First-principles data

With PW6B95-D3(BJ)//ωB97X-D3(BJ), we obtain for the gas-phase reaction Si(CH3)3(OCH3) + Si(OCH3)(OSiH3)3 → Si(CH3)3(OSi(OSiH3)3) + CH3OCH3 (second reactant: a molecular model of a methoxy group; surface modeled: silica) (remark: not checked against measurements) a reaction enthalpy at 298 K of -44.9 kJ/mol.